First-principles data

HSE06 on r2SCAN geometries run on amorphous Ga-Zn oxide (Ga:Zn = 1:5), Zn atom (neighbours O at 1.92, 2.00, 2.14 and 2.41 Å; H at 1.61 Å; nearest metal Zn at 2.92 Å; 1.61 Å from the defect) at interstitial H (charge -1; as H on metal; nearest metals Zn at 1.6 Å, Zn at 1.6 Å, Zn at 2.8 Å, Zn at 2.9 Å and Zn at 3.2 Å) (remark: such values missed their lab check; a learned potential made the glass; usually not the lowest form at this charge; includes a lasting rearrangement of the glass) finished: ⁶⁷Zn quadrupole coupling constant (C_Q) = -20.8 MHz, electric field gradient asymmetry parameter = 0.62
r²SCAN run on amorphous oxide of In and Zn in the atomic ratio 1:2, Zn atom (bonded to 4 O; 3.46 Å from the defect) at interstitial H (charge +1; as a hydroxyl; nearest metals Zn at 2.5 Å, In at 2.6 Å, Zn at 2.6 Å, Zn at 2.6 Å and In at 3.0 Å) (remark: such values missed their lab check; a learned potential made the glass; includes a lasting rearrangement of the glass) finished: ⁶⁷Zn quadrupole coupling constant (C_Q) = -20.8 MHz, electric field gradient asymmetry parameter = 0.76
HSE06 on r2SCAN geometries run on In-Ga-Zn oxide (amorphous, 1:3:6 metal atomic ratio), Zn atom (bonded to 5 O at 1.97 to 2.14 Å), sample 5, generated by quenching, no defect introduced (remark: such values missed their lab check; a learned potential made the glass) finished: ⁶⁷Zn quadrupole coupling constant (C_Q) = 6.1 MHz
LAK on r2SCAN geometries run on In-Ga-Zn oxide (amorphous, 5:1:6 metal atomic ratio), Zn atom (bonded to 4 O; 2.83 Å from the defect) at an O vacancy (charge 0; the missing O was bonded to 1 In and 2 Zn; nearest metals In at 1.3 Å, Zn at 1.7 Å, Zn at 2.7 Å, Zn at 2.8 Å and Zn at 3.2 Å) (remark: such values missed their lab check; a learned potential made the glass; includes a lasting rearrangement of the glass) finished: ⁶⁷Zn quadrupole coupling constant (C_Q) = 24.5 MHz
HSE06 on r2SCAN geometries run on amorphous oxide of Ga and Zn in the atomic ratio 2:1, Zn atom (bonded to 5 O; 3.62 Å from the defect) at interstitial H (charge +1; as a hydroxyl; nearest metals Ga at 2.5 Å, Ga at 2.6 Å, Ga at 2.7 Å, Zn at 2.9 Å and Ga at 2.9 Å) (remark: such values missed their lab check; a learned potential made the glass; includes a lasting rearrangement of the glass; the sign means little, as η is near 1) finished: ⁶⁷Zn quadrupole coupling constant (C_Q) = -25.9 MHz
LAK on r2SCAN geometries run on amorphous In-Zn oxide (In:Zn = 1:3), Zn atom (bonded to 4 O; 2.81 Å from the defect) at an O vacancy holding two H (charge 0; as two H on metals; the missing O was bonded to 3 In and 1 Zn; nearest metals In at 1.7 Å, Zn at 2.3 Å, In at 2.4 Å, In at 2.7 Å and In at 3.6 Å) (remark: such values missed their lab check; a learned potential made the glass) finished: ⁶⁷Zn quadrupole coupling constant (C_Q) = 33.0 MHz
HSE06 on r2SCAN geometries run on In-Ga-Zn oxide (amorphous, 1:1:4 metal atomic ratio), Zn atom (bonded to 3 O; to 4 O without the defect; 1.90 Å from the defect) at an O vacancy (charge 0; the missing O was bonded to 4 Zn; nearest metals Zn at 1.6 Å, Zn at 1.9 Å, Zn at 1.9 Å, Zn at 3.0 Å and In at 3.6 Å) (remark: such values missed their lab check; a learned potential made the glass) finished: ⁶⁷Zn quadrupole coupling constant (C_Q) = -8.0 MHz
HSE06 on r2SCAN geometries run on amorphous oxide of In and Zn in the atomic ratio 2:1, Zn atom (bonded to 4 O at 1.97 to 2.12 Å), sample 8, generated by quenching, no defect introduced (remark: such values missed their lab check; a learned potential made the glass) finished: ⁶⁷Zn quadrupole coupling constant (C_Q) = 10.6 MHz